Simulation summary

Within harmonic transition-state theory on r2SCAN+rVV10//rev-vdW-DF2, the dissociation of adsorbed CH3CH2CH into adsorbed CH3CH2C and H on Ru(10-15) (remark: the same calculation in rev-vdW-DF2 missed its lab check on barriers) is found to have a log10 kf(200 °C) in s⁻¹ of 12.5, a log10 kf(300 °C) in s⁻¹ of 12.6, a log10 kf(400 °C) in s⁻¹ of 12.7 and a log10 kb (s⁻¹ per site, unit coverages) at 300 °C of 5.1.
*MoO2I2 + *Al → *MoO2I + *AlI on Mo(321) was studied in harmonic transition-state theory on rev-vdW-DF2 (remark: this method missed its lab check on barriers), where its log10 of the forward rate constant in s⁻¹ at 200 °C, per site at unit coverages equals 7.3, its log10 of the forward rate constant in s⁻¹ at 300 °C, per site at unit coverages equals 8.1, its log10 of the forward rate constant in s⁻¹ at 400 °C, per site at unit coverages equals 8.7 and its log10 kb (s⁻¹ per site, unit coverages) at 300 °C equals 9.7.
Within harmonic transition-state theory on rev-vdW-DF2, the reaction C2H5* → CH3CH* + H* on Rh(111) (remark: this method missed its lab check on barriers) is found to have a log10 kf(200 °C) in s⁻¹ of 10.5, a log10 kf(300 °C) in s⁻¹ of 10.8, a log10 kf(400 °C) in s⁻¹ of 11.1 and a log10 kb (s⁻¹ per site, unit coverages) at 300 °C of 6.9.